Computed values

| Crystal | Symmetry | System | Functional | Remark | Result | measured |
|---|---|---|---|---|---|---|
| intermetallic Cr₄RuRh | F4̄3m, no. 216 | - | DFT (r2SCAN) | With all its spins parallel, the crystal lies 0.21 meV per spin above this order in r2SCAN, which is far less than in the model. So its spins don't follow the model, and none of these values can be relied on | average chromium spin moment with its induced spin polarisation included 0.22 μ_B | - |
| CsBa2Mn2F11 | I4/mmm | - | r²SCAN+U | - | E_hull 8 meV per atom; crystal density 4.37 g/cc | - |
| sodium cerium sulfide Na₅CeS₄ | Immm, no. 71 | - | r²SCAN+rVV10 | - | ΔEf -1.5 eV per atom | - |
| SnTcP₂O₈ | C2/m, no. 12 | - | DFT (r2SCAN) | - | E_hull 56 meV per atom; atomization energy per atom 5.27 eV per atom; crystal density 4.32 g/cc; SOC-corrected formation energy -2.013 eV per atom | - |
| lanthanum tantalum oxide LaTa₄O₁₂ | Im3̄m, no. 229 | - | DFT (r2SCAN) | - | real permittivity ε′ at 633 nm 4.4; imaginary relative permittivity (2nk) at 633 nm 0.21 | - |
| ErSF | P4/nmm | - | DFT (r2SCAN) | - | S-site Vzz -2.65 ×10²¹ V/m²; quadrupole asymmetry parameter for sulfur 0.00; S NQCC (absolute value) 4.45 MHz; highest S NQR frequency 2.23 MHz; F-site Vzz 1.52 ×10²¹ V/m²; quadrupole asymmetry parameter for fluorine 0.00 | - |
| intermetallic Ti₃Nb₃Sn₂ | Pmm2, no. 25 | 119Sn Mössbauer resonance | DFT (r2SCAN) | - | average isomer shift relative to CaSnO₃ or SnO₂ 1.44 mm/s | - |
| hafnium titanium arsenide HfTiAs₂ | R3m, no. 160 | - | DFT (r2SCAN) | - | 5d-projected local density of states at the Fermi level per eV per hafnium atom 0.25; 3d-projected local density of states at the Fermi level per eV per titanium atom 0.53; 4s-projected local density of states at the Fermi level per eV per arsenic atom 0.002; 4p-projected local density of states at the Fermi level per eV per arsenic atom 0.016 | - |
| rubidium barium yttrium chloride RbBaYCl₆ | P3̄1c, no. 163 | - | r²SCAN+rVV10 | - | mean Rb Bader volume 28.8 Å³; mean Ba Bader volume 28.4 Å³; mean Y Bader volume 13.9 Å³; mean Cl Bader volume 37.5 Å³ | - |
| beta-SbO2 | C2/c | - | r²SCAN shifted to the HSE06 gap | - | zero-frequency electronic refractive index 2.14; ion-clamped dielectric constant 4.56; n(589 nm) 2.20; long-wavelength Δn 0.122; birefringence value (Δn) at λ = 589 nm 0.138; Abbe value 24 | SbO2 (phase not stated): refractive index = 2 (at 589 nm, 298 K) |
| iron chromium vanadium oxide Fe₃CrV₄O₁₆ | C2, no. 5 | - | r²SCAN+U | - | electron effective mass along the b axis 6.7 m_e; electron effective mass me* at 14° to [101̄] 6.7 m_e | - |
| CaCu2In3 | P6/mmm | - | DFT (r2SCAN) | - | real permittivity ε′ at 633 nm -7.9; imaginary relative permittivity (2nk) at 633 nm 18 | - |